DFT results

According to r2SCAN, monoclinic CuHg2AlSeS3 [Cm] has a mean bond length at the S site for 4-fold coordination of 2.434 Å and a mean bond length at the Se site for 4-fold coordination of 2.541 Å.
At the r2SCAN level, monoclinic MgCdZn2TeS3 [Cm] shows a mean bond length at the S site for 4-fold coordination of 2.450 Å and a mean bond length at the Te site for 4-fold coordination of 2.652 Å.
At the PBEsol level, monoclinic Sn2SeS [Cm] shows a mean bond length at the S site for 4-fold coordination of 2.730 Å and a mean bond length at the Se site for 4-fold coordination of 2.824 Å.
According to r2SCAN, orthorhombic CdHg2ZnTeS3 [Amm2] has a mean bond length at the S site for 4-fold coordination of 2.541 Å.
At the r2SCAN level, MgCdS2 [Pm] shows a mean bond length at the S site for 4-fold coordination of 2.516 Å.
According to r2SCAN, monoclinic Cu2ZnGeS3Te [Cm] has a mean bond length at the S site for 4-fold coordination of 2.313 Å.
At the r2SCAN level, monoclinic Mg2Cd2TeS3 [Cm] shows a mean bond length at the S site for 4-fold coordination of 2.523 Å and a mean bond length at the Te site for 4-fold coordination of 2.762 Å.
According to r2SCAN, triclinic AgCuCdGeSe3S [P1] has a mean bond length at the S site for 4-fold coordination of 2.405 Å.